- (CH8N5)(C4N5) in P21: r2SCAN, of the electrons alone, at long wavelengths linear birefringence 0.276, n 1.592
- epsilon-dititanium nitride in P42/mnm, tetragonal: G0W0@r2SCAN G0W0 electron lifetime at 2 eV 5.5 fs, G0W0 electron inelastic mean free path at 2 eV 1.3 nm, G0W0 electron inelastic mean free path at 5 eV 0.2 nm, τh at 2 eV (G₀W₀) 3.6 fs, hole λ_inel (2 eV, G₀W₀) 1.0 nm
- W2VTi in Immm, orthorhombic, (013) surface plane: DFT-r2SCAN surface formation energy 3.0 J/m2
- Nb3Te2 in I4/mmm, tetragonal: r2SCAN+rVV10, at 300 K with vibrations V(300 K) from r2SCAN with phonon contributions 22.76 Å^3/atom
- V2TiO4 in Fd-3m, cubic, (310) surface plane: r2SCAN+U surface formation energy 1.7 J/m2
- Co7Fe3 in C2/m, monoclinic, (010) surface plane: DFT-r2SCAN vacuum work function 4.8 eV
- double perovskite RuLa2NaO6: DFT-r2SCAN B0 116 GPa
- InCdAgS3 in C2221, orthorhombic: DFT-HSE06 computed band gap 1.6 eV
- Al2Mg5Sr in Immm, orthorhombic, (103) surface plane: DFT-r2SCAN surface formation energy 0.7 J/m2
- La4SiO2 in R-3m, rhombohedral, (10-14) surface plane: r2SCAN+rVV10 surface formation energy 0.7 J/m2
- AuPd2Te6 in P-31m, trigonal: rev-vdW-DF2 cell volume per atom 25 Å^3/atom
- Mn2Sr2O5 in Pbam, orthorhombic: DFT-HSE06 computed lowest direct bandgap 3.15 eV, computed Eg (with SOC) 3.14 eV
- Ti4CN3 in R-3m, rhombohedral: r2SCAN+rVV10, from the optical spectrum plasma frequency ωp of the free electrons 6.36 eV
- PrZnSbO in P4/nmm, temperature: 300: DFT-HSE06 κph at room temperature along the most thermally conductive direction, from the BTE at the HSE06 level 4.20 W/mK, HSE06-BTE average κ_lat at room temperature with no isotope scattering 3.44 W/mK, HSE06-BTE ratio of four-phonon to total scattering for heat-conducting modes at room temperature 10.0 %, MFP below which phonons contribute 50% of κ_lat at room temperature (HSE06, BTE) 11.6 nm, lattice contribution to the a-axis thermal conductivity at room temperature (HSE06 + BTE) 4.20 W/mK, bb component of the lattice thermal conductivity tensor at room temperature (BTE with HSE06 force constants) 4.20 W/mK
- Ga2GeO4 in Ama2, orthorhombic: HSE06, on the structure from r2SCAN HSE06 electronic dielectric constant 3.39
- magnesium manganese orthosilicate olivine: r2SCAN+rVV10 G-modulus 63 GPa, Young's modulus (Y) 163 GPa
- Th2N2Se in P-3m1: DFT-r2SCAN net magnetic moment μ 0.0 μ_B/atom
- Al4GaSb5 in Imm2, orthorhombic: Boltzmann equation in r2SCAN wave-like tunneling fraction of the lattice thermal conductivity at room temperature from the Boltzmann transport equation with r2SCAN 0.43 %, lattice thermal conductivity anisotropy ratio κ_max/κ_min at room temperature (BTE, r2SCAN) 1.32, lattice thermal conductivity along the least conductive direction at room temperature (BTE, r2SCAN) 32.84 W/mK, mean phonon Γ/ω (r2SCAN, 300 K) 0.3 %, average κL at room temperature (BTE, r2SCAN) 37.95 W/mK
- GaCoMn in I4mm, tetragonal: r2SCAN, quasi-harmonic to first order direction-averaged linear expansion coefficient αL(300 K) computed with the r2SCAN functional 12.07 ppm/K, linear thermal expansivity α averaged from 300 K to 1000 K using the r2SCAN meta-GGA 12.9 ppm/K, average Grüneisen parameter at room temperature (r2SCAN) 1.78, (∂P/∂T)_V at room temperature (r2SCAN) 5.34 MPa/K
- fresnoite-type V3Tl2O8: r2SCAN+U (remark: without LO-TO splitting) highest optical phonon frequency at Γ 1009 1/cm
- Pd5Ag4 in I4/mmm: DFT-r2SCAN electrical resistivity due to phonon scattering at room temperature in the direction of highest conductivity (r²SCAN plus any spin-orbit coupling correction) 3.22 μΩ-cm
- InZnAsTe in R3m, rhombohedral: DFT-r2SCAN aa component of the lattice thermal conductivity tensor at room temperature (BTE with r2SCAN force constants) 12.58 W/mK, b-axis lattice thermal conductivity at room temperature from the Boltzmann transport equation with r2SCAN 12.58 W/mK, κL along c at room temperature (r2SCAN-BTE) 10.14 W/mK, phonon mean free path at 50% cumulative lattice thermal conductivity at room temperature (BTE, r2SCAN) 184.6 nm, mean κ_lat at room temperature with no phonon–isotope scattering (r2SCAN phonon BTE) 11.95 W/mK, proportion of the scattering of heat-conducting phonons due to four-phonon processes at room temperature with the r²SCAN meta-GGA 13.7 %
- BeAg2SiS4 in I-4, tetragonal: DFT-HSE06 computed band gap 3.4 eV
- Zn3Sc2 in Cmcm, orthorhombic: DFT-r2SCAN spin polarization of the current (negative for minority spin) 0.00 %, min. plasma freq. over all directions 1.65 eV, maximum plasma frequency over all directions 5.32 eV, product of bulk resistivity and electron mean free path 15.4 10⁻¹⁶ Ω m², best-axis ρλ product 8.8 10⁻¹⁶ Ω m², resistivity scaling figure of merit ρ0 × λ (worst axis) 71.0 10⁻¹⁶ Ω m²